Computed values

tetragonal Hg$_{2}$SiGeP$_{4}$ (space group I-4, no. 82) / WC / volume: 21.7 Å³/atom
tetragonal ordered ZnS$_{0.4}$Te$_{0.6}$ (space group I-4m2, no. 119) / PBEsol / formation energy: -0.52 eV/atom
tetragonal La$_{3}$Zn$_{2}$ (space group I4/mmm, no. 139) / LDA / volume: 26.8 Å³/atom
Ge3N4 (space group P31c), +2.4% uniaxial strain along [11-20], other dimensions held / PBEsol / uniaxial stress, positive in tension: 7.002 GPa
rhombohedral Na$_{2}$PbSnCl$_{6}$ (space group R3, no. 146), uniaxial [0001] strain of -3% / AM05 / calculated smallest direct gap: 3.187 eV
rhombohedral In$_{5}$N$_{2}$PAs$_{2}$ (space group R3m, no. 160), (0001)-plane biaxial strain: +1.6% / r2SCAN / lattice constant a: 4.024 Å / lattice constant c: 48.85 Å / density: 5.695 g/cm³ / mean distance to the nearest neighbour: 2.375 Å / shortest distance from As to its first shell of neighbours: 2.560 Å / longest distance from As to its first shell of neighbours: 2.651 Å
monoclinic ordered Ta$_{0.5}$Nb$_{0.5}$Pd$_{2}$ (space group C2/m, no. 12) / PET-MAD-S 1.6 (machine-learned potential) / volume: 15.5 Å³/atom
orthorhombic CaNiSe$_{2}$ (space group Cmcm, no. 63) / PBEsol / volume: 21.8 Å³/atom
trigonal K$_{3}$Ta$_{2}$BiO$_{9}$ (space group P-3m1, no. 164), (0001)-plane biaxial strain: +1.5% / HISS (remark: without LO-TO splitting) / highest zone-center phonon: 903 cm-1
tetragonal TiTa$_{2}$Ru$_{3}$ (space group P4/mmm, no. 123) / PET-OMAD-S (machine-learned potential) / formation energy: -0.46 eV/atom
Zr2Ti2PbGa (space group I4mm) / HSE06 / calculated band gap: 0.00 eV
tetragonal TaNbWMo (space group P4mm, no. 99) / PET-OMat-S (machine-learned potential) / lowest optical phonon at the zone centre (negative if imaginary): 116.6 cm⁻¹
cubic ordered GaP$_{0.75}$Sb$_{0.25}$ (space group P-43m, no. 215) / r2SCAN / lowest optical phonon at the zone centre (negative if imaginary): 87.20 cm⁻¹ / mean lattice thermal conductivity at 300 K: 35.08 W/(m K) / mean lattice thermal conductivity at 300 K with a single isotope of each element: 36.55 W/(m K)
rhombohedral Cd$_{6}$HgS$_{6}$Se (space group R3m, no. 160) / LDA / calculated smallest direct gap: 0.184 eV
monoclinic Zr$_{2}$Nb$_{2}$CN (space group P2/m, no. 10) / PBEsol / volume: 14.8 Å³/atom
hexagonal Sc$_{3}$CoAl$_{3}$Ge$_{2}$ (space group P-62m, no. 189) / r²SCAN+rVV10 / formation energy: -0.79 eV/atom
orthorhombic ordered Mg$_{0.75}$Zn$_{0.25}$Se (space group Amm2, no. 38), (010)-plane biaxial strain: -2% / CHGNet 0.3.0 (machine-learned potential) / energy relative to the unstrained cell: 2.522 meV/atom / mean in-plane stress, positive in tension: -0.717 GPa
monoclinic NbVB$_{8}$ (space group C2/m, no. 12) / r2SCAN / density: 4.497 g/cm³ / mean distance to the nearest neighbour: 1.882 Å / lattice constant a: 5.816 Å / lattice constant b: 5.736 Å / lattice constant c: 5.811 Å / β of the conventional cell: 118.7 °
GaAl3P2As2 (space group Amm2) / TM / calculated band gap: 1.22 eV
tetragonal VIr, shear strain of +3.6% between the [110] and [001] directions / TPSS / density of states within about 0.2 eV of the Fermi level: 1.083 states/eV per atom / mean Fermi velocity: 4.433 10⁵ m/s / energy relative to the unstrained cell: 9.279 meV/atom / shear stress: 5.986 GPa
Sc2Ni2Pb (space group Immm) / HSE06 / lowest optical phonon at the zone centre (negative if imaginary): 61.75 cm⁻¹
rhombohedral Sr$_{2}$LaAl$_{9}$ (space group R-3m, no. 166) / r2SCAN / resistivity from phonons at 300 K (in the basal plane): 33.84 μΩ cm / resistivity from phonons at 300 K (along c): 44.41 μΩ cm / electron-phonon coupling constant λ: 0.481 / electrons' mean free path at 300 K: 6.140 nm
tetragonal La$_{2}$Mn$_{2}$O$_{3}$Te$_{2}$ (space group I4/mmm, no. 139), (100)-plane biaxial strain: -1.6% / TPSS / magnetic moment: 0.00 μB/atom
tetragonal Mo$_{3}$Ru$_{2}$Cu$_{3}$ (space group P-4m2, no. 115) / r²SCAN+SOC / density of states within about 0.2 eV of the Fermi level: 0.754 states/eV per atom